First-principles data

At the r2SCAN level, the (11-20) surface of BaMg6Zn4 [P-6m2] shows a work function of 3.24 eV.
At the r2SCAN level, tetragonal Ru$_4$LaGe$_6$ [I$\bar{4}$2m] shows a formation energy of -0.44 eV/atom.
At the RPBE level, LiMgPdSb [F-43m] (compare: mixture) shows a volume in RPBE of 18.18 Å³ per atom and a formation energy in RPBE of -0.554 eV per atom.
At the derived from a search for surface states (r²SCAN) level, tetragonal Al$_2$ZnGeN$_4$ [I$\bar{4}$2m] (remark: may differ on a face or cut of like energy) shows a share of the crystal's semilocal gap that the face keeps of 72 %.
At the r2SCAN level, the (0001) surface of Hf5Ge3 [P63/mcm] (remark: on the Hf side of (0001), with the saddle 0.95 eV below the gas) shows a barrier to splitting gaseous H2O in r2SCAN of 0.00 eV.
According to r2SCAN, an orthorhombic ZnMg$_3$S$_4$(120) slab [Pmn2$_1$] has a surface energy of 0.58 J/m2.
At the r²SCAN+rVV10 level, Sc5MgAu6 [Immm] shows a magnetic moment of 0.00 μB/atom.
According to HSE06, orthorhombic InSbTe [Pnma] has a complexity factor of the holes in HSE06 of 2.8, a hole mass in HSE06, in the lightest direction of 0.25 mₑ, a hole mass in HSE06, in the heaviest direction of 3.31 mₑ, a least vertical distance from the holes' band to the next, near its edge, in HSE06 of 0.27 eV, an assured complexity factor of the holes in HSE06 of 2.8 and an assured density-of-states mass of the holes in HSE06 of 0.97 mₑ.
At the DD-RSH-CAM with spin-orbit coupling level, CdI2-type HfS$_2$ shows a calculated excess of the least direct gap over the band gap by DD-RSH-CAM of 0.92 eV.
At the DD-r²SCANH with spin-orbit coupling level, cubic CdMg$_3$Se$_4$ [P$\bar{4}$3m] shows an excess of the least direct gap over the band gap by DD-r2SCANH of 0.00 eV.
At the HSE06 level, Li3NbO4 [I-43m] shows a formation energy of -2.50 eV/atom.
According to r2SCAN, triclinic Ag$_{17}$Cu$_{23}$ [P1] has a formation energy of 0.12 eV/atom.